Relaxed structures from a DFT study of randomly placed Ag atoms on Cu sites in Cu (Fm-3m); 12.0 per 100 lattice sites

They can include metastable forms, forms that only their symmetry keeps from distorting, and reference structures, such as a clean host or a free molecule. Many lattices were held, and may come from another functional. Learned potentials proposed many of the starting structures, and made any amorphous part.

A periodic cell (25 Ag and 183 Cu atoms), relaxed in PBEsol with the lattice free:
208
Lattice="3.6143 -9.0998 9.0973 3.6214 -7.2805 -10.9203 12.6842 5.4702 -0.0033" pbc="T T T"
Cu 5.382 -7.284 -9.122
Ag 7.265 -5.51 -9.082
Cu 10.836 -5.519 -9.077
Cu 12.734 -3.692 -9.053
Cu 16.272 -3.663 -9.105
Cu 8.983 -3.607 -9.1
Cu 14.468 -1.825 -9.052
Ag 5.429 -9.154 -7.364
Cu 9.064 -9.125 -7.286
Cu 3.528 -7.288 -7.303
Cu 7.326 -7.334 -7.257
Cu 10.87 -7.291 -7.275
Cu 12.72 -5.513 -7.252
Cu 16.221 -5.525 -7.294
Cu 14.491 -3.673 -7.278
Cu 14.487 0.005 -7.336
Cu 5.394 -5.472 -7.221
Cu 9.078 -5.515 -7.227
Ag 10.877 -3.671 -7.243
Cu 7.28 -3.609 -7.191
Cu 12.766 -1.8 -7.248
Cu 9.078 -10.914 -5.48
Cu 10.859 -9.089 -5.504
Cu 9.09 -7.308 -5.471
Cu 12.653 -7.305 -5.483
Cu 16.238 -7.314 -5.472
Cu 3.552 -5.481 -5.495
Cu 7.306 -5.46 -5.508
Cu 14.47 -5.509 -5.451
Cu 5.391 -3.605 -5.506
Cu 14.491 -1.811 -5.46
Cu 12.692 -0.023 -5.489
Ag 5.441 -10.972 -5.436
Cu 7.361 -9.132 -5.417
Ag 5.41 -7.358 -5.446
Cu 10.887 -5.53 -5.436
Cu 12.761 -3.667 -5.449
Cu 16.165 -3.679 -5.431
Cu 9.061 -3.646 -5.418
Cu 7.2 -1.826 -5.441
Cu 10.958 -1.819 -5.448
Cu 10.856 -10.866 -3.68
Cu 9.133 -9.086 -3.673
Cu 12.621 -9.066 -3.666
Cu 7.347 -7.277 -3.652
Cu 10.871 -7.292 -3.652
Cu 14.438 -7.31 -3.69
Cu 9.088 -5.514 -3.698
Cu 12.649 -5.5 -3.69
Cu 10.954 -3.67 -3.718
Cu 7.261 -3.646 -3.747
Cu 9.152 -1.865 -3.711
Cu 5.341 -1.785 -3.719
Cu 12.714 -1.834 -3.67
Cu 7.189 0.029 -3.721
Cu 11.024 0.019 -3.681
Cu 9.097 -12.707 -3.644
Cu 7.324 -10.952 -3.649
Cu 14.409 -10.792 -3.629
Cu 5.373 -9.136 -3.586
Cu 16.266 -9.002 -3.645
Cu 3.505 -7.335 -3.581
Cu 18.128 -7.264 -3.622
Ag 5.408 -5.461 -3.645
Cu 16.26 -5.498 -3.639
Cu 3.562 -3.598 -3.642
Cu 14.446 -3.644 -3.649
Cu 14.461 -0.025 -3.623
Cu 12.702 1.85 -3.615
Cu 9.002 -14.554 -1.857
Ag 14.468 -12.77 -1.873
Cu 10.892 -12.689 -1.873
Cu 9.139 -10.886 -1.861
Cu 16.279 -10.85 -1.915
Cu 12.59 -10.822 -1.858
Cu 14.465 -9.005 -1.862
Ag 7.206 -1.768 -1.871
Cu 10.999 -1.81 -1.863
Ag 9.157 0.069 -1.898
Cu 10.989 1.84 -1.858
Cu 7.263 -12.646 -1.849
Cu 5.386 -10.958 -1.815
Ag 7.271 -9.095 -1.82
Cu 10.838 -9.06 -1.812
Ag 18.162 -9.076 -1.798
Cu 5.415 -7.282 -1.813
Cu 12.621 -7.335 -1.816
Cu 16.295 -7.262 -1.796
Cu 9.127 -7.229 -1.799
Cu 7.28 -5.552 -1.763
Cu 3.484 -5.473 -1.816
Cu 10.952 -5.522 -1.821
Ag 14.437 -5.476 -1.799
Ag 9.126 -3.718 -1.849
Cu 16.305 -3.661 -1.84
Cu 1.805 -3.643 -1.814
Cu 12.619 -3.637 -1.819
Cu 14.394 -1.862 -1.829
Cu 3.546 -1.805 -1.795
Cu 5.314 -0.026 -1.791
Cu 12.713 0.007 -1.82
Cu 12.767 3.639 -1.818
Ag 5.369 -3.648 -1.74
Cu 5.39 1.777 -0.059
Ag 9.05 -12.678 0.009
Cu 7.21 -10.886 0.044
Cu 10.903 -10.848 0.008
Ag 14.485 -10.824 -0.012
Cu 5.423 -9.117 0.027
Cu 9.092 -9.086 0.038
Cu 12.62 -9.028 0.027
Cu 16.321 -9.023 0.024
Ag 3.573 -7.296 0.009
Cu 10.853 -7.263 0.034
Cu 14.466 -7.314 0.031
Cu 18.137 -7.205 0.041
Cu 16.315 -5.424 0.027
Cu 1.802 -1.843 0.041
Cu 12.669 -1.818 0.023
Cu 3.582 -0.052 -0.005
Cu 0.084 -0.006 -0.007
Cu 14.423 0.011 0.004
Cu 10.981 0.055 0.036
Cu 12.737 1.81 0.005
Ag 10.876 3.649 -0.009
Cu 7.258 -14.586 0.057
Cu 7.251 -7.258 0.052
Cu 5.448 -5.489 0.06
Cu 9.085 -5.492 0.071
Cu 12.63 -5.48 0.06
Cu 3.541 -3.664 0.06
Cu 7.245 -3.701 0.106
Cu 10.949 -3.679 0.065
Cu 14.403 -3.641 0.054
Cu 5.405 -1.787 0.079
Ag 9.121 -1.797 0.089
Cu 7.185 0.052 0.064
Cu 9.072 1.753 0.067
Cu 7.229 -12.721 1.822
Cu 5.424 -10.858 1.79
Cu 9.059 -10.864 1.849
Cu 12.604 -10.908 1.837
Cu 7.25 -9.081 1.788
Cu 10.83 -9.074 1.805
Cu 14.55 -9.043 1.837
Cu 5.449 -7.287 1.832
Cu 9.038 -7.273 1.825
Cu 12.684 -7.239 1.793
Cu 16.276 -7.232 1.753
Cu 7.233 -5.469 1.828
Cu 3.623 -5.433 1.837
Cu 14.489 -5.449 1.78
Cu 1.792 -3.715 1.797
Cu 5.429 -3.645 1.803
Cu 16.293 -3.646 1.844
Cu 3.659 -1.832 1.788
Cu 14.436 -1.794 1.845
Cu 12.682 0.01 1.832
Cu 10.861 -5.45 1.852
Cu 9.056 -3.671 1.857
Cu 12.671 -3.628 1.853
Cu 7.213 -1.825 1.864
Cu 10.935 -1.793 1.877
Cu 5.467 -0.052 1.851
Cu 9.056 0.038 1.888
Cu 10.879 1.771 1.86
Cu 14.498 -3.599 3.545
Cu 7.241 -10.868 3.595
Cu 5.46 -9.095 3.574
Cu 9.023 -9.103 3.575
Ag 12.707 -9.075 3.636
Cu 7.193 -7.283 3.567
Cu 10.836 -7.254 3.553
Cu 3.641 -7.221 3.57
Cu 14.578 -7.226 3.612
Ag 18.074 -7.249 3.609
Cu 5.463 -5.454 3.605
Cu 12.733 -5.47 3.56
Cu 8.986 -5.424 3.575
Cu 16.263 -5.416 3.58
Cu 3.712 -3.683 3.605
Cu 7.222 -3.626 3.609
Cu 10.834 -3.584 3.578
Cu 9.034 -1.814 3.605
Cu 12.686 -1.748 3.617
Cu 14.506 -0.002 3.59
Cu 10.845 -0.024 3.651
Cu 7.143 -9.143 5.443
Ag 8.932 -7.306 5.448
Cu 5.514 -7.226 5.431
Cu 12.742 -7.199 5.398
Cu 3.722 -5.483 5.429
Cu 14.533 -5.489 5.442
Cu 7.2 -5.38 5.429
Ag 10.833 -5.429 5.449
Cu 8.991 -3.573 5.419
Ag 12.738 -3.562 5.447
Ag 16.322 -3.576 5.423
Cu 10.794 -1.792 5.427
Cu 14.526 -1.667 5.447
Cu 5.441 -10.911 5.478
Cu 12.725 -5.52 7.245
Cu 5.453 -9.088 7.311
Cu 10.821 -7.361 7.274
Cu 7.162 -7.27 7.333
Cu 3.698 -7.194 7.259
Cu 8.941 -5.387 7.271
Cu 14.541 -3.596 7.272

A periodic cell (25 Ag and 183 Cu atoms), relaxed in PBEsol with the lattice free:
208
Lattice="3.5963 -7.2833 -10.9002 -10.8959 3.605 -7.278 7.275 10.9203 -3.6028" pbc="T T T"
Cu -1.86 3.619 -19.997
Cu -0.001 5.373 -19.947
Cu -5.436 -1.76 -18.178
Cu -3.628 -0.035 -18.16
Cu -1.928 1.803 -18.236
Cu -3.646 3.611 -18.186
Cu -0.067 3.642 -18.198
Cu 1.75 5.42 -18.174
Cu -1.851 5.384 -18.136
Cu 5.392 5.441 -18.13
Cu 0.018 7.247 -18.114
Ag -0.153 1.796 -16.397
Cu 3.676 1.841 -16.354
Cu 1.778 3.611 -16.406
Cu -1.96 3.663 -16.362
Cu -0.035 5.442 -16.384
Cu -1.812 7.219 -16.368
Cu -5.487 -3.67 -16.265
Cu -7.224 -1.79 -16.302
Cu -3.7 -1.822 -16.315
Cu -1.925 -0.084 -16.339
Cu -5.428 -0.025 -16.342
Cu -3.623 1.775 -16.346
Cu 5.446 3.622 -16.301
Cu -3.653 5.45 -16.337
Ag 3.586 5.435 -16.317
Cu 1.749 7.285 -16.321
Cu -0.002 9.063 -16.341
Cu -3.698 -3.639 -14.555
Cu 1.786 -1.89 -14.552
Cu -7.237 -0.01 -14.551
Cu -0.064 7.213 -14.56
Cu 1.758 9.094 -14.562
Cu -0.06 -3.686 -14.524
Cu -1.926 -1.862 -14.541
Cu -5.479 -1.839 -14.517
Cu -3.687 -0.058 -14.517
Cu -0.15 -0.049 -14.511
Cu 3.734 -0.02 -14.52
Cu -5.389 1.745 -14.545
Cu -1.976 1.76 -14.476
Cu 5.446 1.802 -14.518
Cu -3.668 3.622 -14.518
Cu 3.685 3.62 -14.47
Ag -0.125 3.682 -14.459
Cu 7.22 3.652 -14.54
Cu 1.764 5.445 -14.525
Cu -5.378 5.476 -14.522
Cu -1.93 5.5 -14.517
Cu 5.474 5.47 -14.479
Cu -3.632 7.281 -14.517
Cu 3.619 7.321 -14.522
Cu -1.758 9 -14.544
Ag 1.842 1.811 -14.432
Cu -8.961 -0.021 -12.754
Cu 3.649 5.446 -12.78
Cu 5.403 7.341 -12.757
Cu -0.065 -5.44 -12.711
Cu -1.871 -3.661 -12.715
Cu 1.783 -3.723 -12.726
Cu -3.693 -1.872 -12.732
Ag -0.036 -1.866 -12.706
Ag 3.644 -1.876 -12.697
Cu 1.817 -0.076 -12.714
Cu -5.485 -0.049 -12.736
Cu -1.947 -0.042 -12.714
Cu 5.489 -0.015 -12.673
Cu -0.154 1.72 -12.696
Cu -7.225 1.76 -12.716
Cu -3.711 1.773 -12.699
Cu 3.772 1.77 -12.69
Cu 7.215 1.779 -12.703
Cu -5.397 3.616 -12.694
Cu -1.974 3.631 -12.672
Cu 5.493 3.594 -12.736
Ag 9.045 3.65 -12.655
Cu 1.843 3.738 -12.689
Cu -3.677 5.481 -12.711
Cu 7.255 5.483 -12.741
Cu -5.416 7.292 -12.702
Cu -1.85 7.266 -12.706
Ag 1.774 7.277 -12.684
Cu -3.574 9.01 -12.666
Cu -0.085 9.1 -12.711
Cu -1.783 10.879 -12.668
Cu -0.109 5.49 -12.631
Cu -3.706 -0.079 -10.955
Cu -1.904 1.779 -10.977
Ag 1.842 1.793 -10.973
Cu -0.091 3.631 -11.022
Cu 1.765 -5.389 -10.921
Cu -0.026 -3.66 -10.852
Cu 3.64 -3.692 -10.852
Cu -1.901 -1.835 -10.899
Cu -7.297 -0.051 -10.922
Cu -0.077 -0.06 -10.909
Cu -9.009 1.823 -10.931
Cu -5.503 1.753 -10.948
Cu 5.472 1.813 -10.87
Cu -7.183 3.583 -10.932
Cu -3.706 3.648 -10.925
Cu 3.671 3.597 -10.915
Cu 1.895 5.378 -10.906
Ag 5.415 5.433 -10.892
Cu -5.441 5.463 -10.909
Cu -1.938 5.468 -10.93
Cu -3.648 7.272 -10.867
Cu -0.13 7.344 -10.904
Cu 3.68 7.366 -10.919
Cu -1.857 9.092 -10.856
Cu 1.759 9.176 -10.898
Cu -0.038 10.875 -10.864
Cu 1.822 -1.857 -10.825
Cu 5.518 -1.845 -10.847
Cu 3.717 -0.032 -10.826
Cu 7.248 3.586 -10.838
Cu 9.131 5.473 -10.825
Ag 7.291 7.327 -10.848
Cu -5.42 9.035 -10.814
Cu -3.586 10.883 -10.829
Cu -1.782 12.62 -10.847
Cu -9.014 3.567 -9.151
Cu 1.855 -3.652 -9.095
Cu 3.683 -1.876 -9.117
Cu -3.664 -1.784 -9.116
Cu -0.014 -1.798 -9.129
Cu -5.544 -0.087 -9.128
Cu -1.85 -0.1 -9.1
Cu 1.829 -0.076 -9.097
Cu 5.541 -0.006 -9.102
Cu -7.257 1.736 -9.133
Ag -3.689 1.76 -9.089
Ag -0.059 1.795 -9.106
Cu 3.692 1.84 -9.081
Cu -5.469 3.645 -9.127
Cu 1.919 3.64 -9.059
Cu -1.941 3.655 -9.141
Cu -3.687 5.447 -9.105
Ag -0.048 5.437 -9.144
Cu 7.317 5.354 -9.058
Cu -7.184 5.472 -9.087
Cu -5.448 7.258 -9.079
Cu -1.888 7.301 -9.052
Ag 1.856 7.318 -9.106
Cu -0.058 9.097 -9.066
Cu 3.621 9.189 -9.08
Cu 5.453 3.594 -9.033
Cu 3.635 5.406 -9.02
Cu 5.342 7.294 -9.045
Cu -3.648 9.092 -9.041
Cu -1.812 10.883 -9.041
Cu 1.745 10.851 -9.038
Cu -0.006 12.669 -8.991
Cu -1.844 -1.777 -7.268
Cu 1.868 -1.822 -7.289
Cu -3.679 -0.093 -7.291
Cu 0.037 -0.051 -7.267
Ag 3.701 -0.003 -7.28
Cu -5.541 1.702 -7.268
Ag -10.816 3.639 -7.303
Ag -7.282 3.601 -7.254
Cu -3.704 3.671 -7.267
Cu -1.942 5.424 -7.293
Cu 5.427 5.392 -7.284
Cu -5.44 5.463 -7.255
Cu -3.708 7.227 -7.328
Ag 7.348 7.238 -7.31
Cu -1.803 9.103 -7.3
Cu 0.007 10.855 -7.264
Cu -1.841 1.749 -7.246
Cu 1.863 1.81 -7.22
Ag -0.021 3.638 -7.173
Cu 3.662 3.605 -7.238
Cu 1.888 5.453 -7.194
Cu 3.615 7.249 -7.214
Cu 0.035 7.296 -7.237
Cu 1.844 9.124 -7.204
Ag 5.423 9.172 -7.229
Cu 3.572 10.948 -7.17
Cu 0.062 -1.724 -5.459
Cu -1.781 -0.006 -5.498
Cu 1.843 -0.029 -5.454
Ag -3.672 1.775 -5.467
Ag -1.801 7.203 -5.465
Cu -0.032 1.733 -5.442
Cu 3.739 1.865 -5.442
Cu -5.487 3.642 -5.396
Cu 1.898 3.65 -5.438
Cu -1.871 3.662 -5.407
Cu -3.717 5.405 -5.417
Cu 3.635 5.405 -5.421
Cu 0.09 5.464 -5.379
Ag 5.451 7.221 -5.359
Cu 1.854 7.273 -5.434
Cu 3.58 9.118 -5.366
Cu 7.372 9.099 -5.399
Cu 5.417 10.99 -5.382
Cu -0.02 3.613 -3.707
Cu 0.025 0.009 -3.588
Cu -1.79 1.786 -3.606
Ag 1.87 1.83 -3.641
Cu 3.717 3.681 -3.616
Cu 1.895 5.421 -3.643
Cu 3.592 7.258 -3.571
Cu 5.426 9.09 -3.602
Cu 0.008 1.895 -1.823
Cu 1.916 3.644 -1.779
Cu 3.64 5.46 -1.81

A periodic cell (25 Ag and 183 Cu atoms), relaxed in PBEsol with the lattice free:
208
Lattice="0.0019 7.2063 10.8004 -0.001 -10.8133 7.2028 14.7838 0.0021 0.0011" pbc="T T T"
Cu 3.755 -0.028 0.024
Cu 14.769 -1.679 1.749
Cu 3.761 -1.783 1.788
Ag 7.38 -1.745 1.823
Ag 11.066 -1.722 1.783
Cu 1.865 0.004 1.798
Cu 5.538 0.047 1.808
Cu 9.232 0.104 1.797
Cu 12.941 0.059 1.807
Ag 0.042 -3.54 3.458
Cu 1.947 -1.752 3.541
Cu 5.57 -5.367 3.617
Cu 3.714 -3.577 3.574
Cu 5.509 -1.777 3.634
Cu 12.897 -1.733 3.601
Cu 0.009 0.014 3.581
Cu 3.727 -0.008 3.596
Cu 7.395 0.077 3.64
Cu 5.565 1.76 3.647
Cu 9.237 1.807 3.628
Cu 12.918 1.797 3.613
Cu 9.233 -5.466 3.672
Cu 7.357 -3.622 3.695
Cu 11.086 -3.585 3.654
Cu 9.241 -1.731 3.692
Cu 11.068 0.08 3.661
Cu 1.858 1.745 3.655
Cu 9.272 -3.603 5.345
Cu 7.383 -1.729 5.341
Cu 1.876 -7.289 5.392
Cu 9.224 -7.258 5.386
Cu 12.858 -7.286 5.392
Cu 5.601 -7.238 5.433
Cu 7.385 -5.471 5.367
Ag 0.069 -5.37 5.412
Cu 3.692 -5.368 5.403
Cu 11.049 -5.442 5.429
Cu 5.48 -3.579 5.351
Cu 1.975 -3.546 5.417
Ag 0.003 -1.779 5.443
Cu 3.714 -1.762 5.406
Cu 11.086 -1.787 5.376
Cu 1.901 -0.02 5.358
Cu 5.568 0.011 5.396
Cu 9.203 0.052 5.395
Cu 12.924 0.057 5.377
Cu 3.757 1.743 5.363
Cu 7.399 1.803 5.434
Cu 14.74 1.784 5.373
Cu 11.071 1.873 5.397
Cu 1.794 3.574 5.367
Cu 5.619 3.588 5.39
Cu 9.223 3.586 5.434
Cu 12.924 3.601 5.394
Cu 12.846 -3.572 5.459
Cu 7.419 -7.276 7.145
Cu 3.701 -7.233 7.089
Cu 9.251 -5.475 7.103
Cu 5.496 -5.415 7.123
Ag 7.38 -3.58 7.117
Cu 5.56 -1.741 7.148
Cu 14.754 -10.778 7.212
Cu 1.904 -9.08 7.197
Cu 5.555 -9.066 7.158
Cu 12.872 -9.072 7.194
Cu 9.232 -9.026 7.173
Cu 11.078 -7.286 7.173
Ag 14.745 -7.286 7.222
Cu 1.946 -5.35 7.217
Cu 12.873 -5.4 7.178
Cu 3.751 -3.583 7.171
Cu 11.024 -3.572 7.155
Cu 9.218 -1.772 7.163
Cu 1.881 -1.748 7.222
Cu 3.77 0.02 7.184
Cu 7.403 0.009 7.184
Ag 11.076 0.041 7.199
Cu 14.702 0.006 7.249
Ag 1.844 1.755 7.203
Cu 5.599 1.772 7.199
Cu 9.193 1.86 7.215
Cu 12.933 1.884 7.18
Ag 3.753 3.628 7.193
Cu 7.375 3.603 7.212
Cu 11.064 3.611 7.22
Cu 14.758 3.657 7.168
Cu 0.006 -3.602 7.277
Cu 12.909 -1.831 7.26
Cu 3.702 -9.122 9.018
Cu 7.401 -9.042 8.996
Cu 11.085 -9.032 9.004
Ag 1.944 -7.251 9.024
Ag 5.473 -7.259 8.999
Cu 9.24 -7.34 8.997
Cu 12.906 -7.274 9.047
Ag 7.453 -5.457 9.028
Ag 11.032 -5.438 9.003
Cu 14.711 -5.383 9.006
Cu 3.756 -5.302 8.985
Cu 1.832 -3.592 8.957
Cu 5.575 -3.609 9.04
Cu 9.236 -3.567 8.988
Cu 12.921 -3.634 8.96
Cu 0.028 -1.8 8.975
Ag 3.743 -1.791 9.035
Cu 7.347 -1.76 8.99
Cu 11.042 -1.849 8.961
Cu 5.612 0.048 9.001
Cu 9.172 0.043 8.976
Cu 12.905 0.026 9.014
Cu 7.389 1.816 8.984
Cu 11.072 1.862 9.019
Cu 5.6 3.603 9.019
Cu 9.214 3.601 9.005
Cu 12.877 3.654 9.024
Cu 3.779 5.427 9.025
Cu 7.389 5.403 9.003
Cu 11.062 5.376 9.033
Cu 14.738 5.369 9.003
Cu 14.774 -9.084 9.062
Cu 1.857 -0.022 9.109
Cu 3.763 1.776 9.059
Ag 14.745 1.871 9.093
Cu 1.873 3.723 9.064
Cu 9.202 1.766 10.748
Cu 11.068 3.586 10.749
Cu 9.212 5.441 10.713
Cu 11.071 -7.265 10.833
Cu 14.723 -7.246 10.818
Cu 12.941 -5.429 10.826
Cu 14.746 -3.614 10.794
Cu 1.81 -1.911 10.805
Cu 5.635 -1.795 10.849
Ag 9.215 -1.78 10.826
Ag 12.875 -1.834 10.787
Cu 3.803 0.036 10.832
Cu 14.755 -0.045 10.793
Cu 7.358 0.056 10.807
Cu 11.046 0.064 10.765
Cu 5.576 1.829 10.804
Cu 12.86 1.803 10.845
Cu 1.944 1.885 10.783
Cu 3.765 3.642 10.779
Cu 7.371 3.579 10.752
Cu 5.558 5.416 10.772
Cu 12.945 5.454 10.763
Cu 7.424 -7.282 10.867
Cu 3.738 -7.242 10.94
Cu 9.231 -5.45 10.905
Cu 5.539 -5.403 10.878
Ag 1.859 -5.346 10.853
Cu 11.046 -3.671 10.891
Cu 3.781 -3.601 10.86
Cu 7.369 -3.618 10.854
Cu 0.009 3.708 10.874
Cu 1.88 5.414 10.865
Ag 1.852 -0.016 12.533
Cu 0.003 1.805 12.472
Cu 1.955 3.631 12.535
Cu 12.888 3.637 12.506
Cu 11.079 -5.496 12.594
Cu 7.391 -5.437 12.618
Cu 14.727 -5.413 12.618
Cu 3.764 -5.349 12.629
Cu 9.173 -3.661 12.631
Cu 12.934 -3.672 12.61
Cu 5.603 -3.61 12.628
Cu 3.771 -1.868 12.569
Cu 14.761 -1.869 12.631
Cu 11.049 -1.748 12.641
Cu 5.596 0 12.587
Cu 12.935 -0.025 12.582
Cu 9.185 0.065 12.646
Cu 11.05 1.739 12.564
Cu 7.331 1.782 12.63
Cu 3.781 1.869 12.565
Ag 9.22 3.529 12.626
Cu 5.551 3.606 12.61
Cu 1.854 -3.565 12.673
Cu 7.369 -1.795 12.656
Cu 1.81 -5.426 14.323
Cu 9.188 -5.467 14.421
Cu 12.929 -5.463 14.413
Cu 5.622 -5.372 14.408
Cu 3.763 -3.613 14.379
Cu 7.416 -3.626 14.414
Ag 11.06 -3.631 14.399
Cu 14.713 -3.644 14.376
Cu 5.61 -1.864 14.414
Cu 1.835 -1.846 14.395
Cu 9.173 -1.781 14.388
Cu 12.936 -1.787 14.377
Cu 0.013 -0.061 14.391
Cu 11.018 -0.054 14.408
Ag 3.77 -0.027 14.421
Cu 7.363 -0.006 14.412
Cu 1.924 1.846 14.358
Ag 12.88 1.772 14.363
Cu 14.733 -1.839 16.142
Ag 1.846 -3.662 16.181
Cu 5.576 -3.622 16.193
Cu 9.185 -3.598 16.204
Cu 12.955 -3.613 16.207
Cu 3.765 -1.871 16.221
Cu 7.395 -1.82 16.181
Cu 11.055 -1.798 16.199
Cu 11.06 -3.56 17.926
Cu 7.388 -3.562 17.958
